Computed values

Crystal & Space group & Case & Functional & Remark & Result \\
\hline
cubic Si (elemental silicon) & #227 & tensile loading in the [111] direction, uniaxial stress state & DFT (r2SCAN) & - & lateral strain ε$_{lat}$ normal to the plane containing the load axis and [1$\bar{1}$0] at 1% longitudinal tensile strain -0.2 %; lateral strain ε$_{lat}$ normal to the plane containing the load axis and [1$\bar{1}$0] at 2.5% longitudinal tensile strain -0.4 %; lateral strain ε$_{lat}$ normal to the plane containing the load axis and [1$\bar{1}$0] at 5% longitudinal tensile strain -0.7 %; lateral strain ε$_{lat}$ normal to the plane containing the load axis and [1$\bar{1}$0] at 7.5% longitudinal tensile strain -1.0 %; lateral strain ε$_{lat}$ normal to the plane containing the load axis and [1$\bar{1}$0] at 10% longitudinal tensile strain -1.2 %; lateral strain ε$_{lat}$ normal to the plane containing the load axis and [1$\bar{1}$0] at 12.5% longitudinal tensile strain -1.4 % \\
non-crystalline HfO$_2$ with 6.7 surface OH groups per square nanometer & - & reaction [C4H10O3P]H* + Hf(NMe2)4 → [C4H10O3P]Hf(NMe2)3* + HNMe2 (Hf(NMe2)4 = tetrakis(dimethylamido)hafnium) at a full inhibitor layer of butylphosphonic acid (bound by BuPO3H2 + OH* → PC4H10O3* + H2O; 3.3 per nm²), surface cell area 1.19 nm², p = 10 Pa & transition-state theory on r²SCAN+rVV10 & not checked against measurements; from a constrained structure, not a true saddle; one patch of a glass that a learned potential made; the top may be a constrained point on the way into the layer; with estimated vibrations & Arrhenius E$_a$ of the reaction from the adsorbed state at 250 °C 0.35 eV; log10 of the forward prefactor in s⁻¹ at 250 °C, with the adsorbed state as the initial state 7.5; log10 of the first-order rate constant for reaction of the adsorbed species, in s⁻¹, at 250 °C 4.1; log k$_b$ (base 10, backward reaction, s⁻¹) at 250 °C 4.6; log10 γ (γ = reaction probability per collision) at 250 °C -8.5 \\
non-crystalline HfO$_2$ layer over a non-crystalline In$_2$O$_3$ underlayer & - & added N atom (bonded to 1 H at 1.02 Å, 1 O at 1.40 Å and 2 In at 2.13 to 2.16 Å; 1.1 Å into the amorphous In2O3 from the interface) at an O vacancy with added NH (charge +2; 1.3 Å into the amorphous In2O3 from the interface) in a stack & PBEsol ΔSCF on HSE06 geometries & atoms' shifts narrowly missed their lab check; one small model of the interface; includes a wider rearrangement of the stack & N 1s BE vs. amorphous In$_2$O$_3$ VBM (calibrated to one measured line) 398.19 eV \\
Mo((CH3)3CNH2)((CH3)3CN)N adsorbed on Mo/N-terminated β-Mo2N(001) & - & - & RPBE//rev-vdW-DF2 & the same calculation in rev-vdW-DF2 missed its lab check & reaction energy to form it from solid molybdenum and gaseous CH$_4$, NH$_3$ and H$_2$ 7.13 eV \\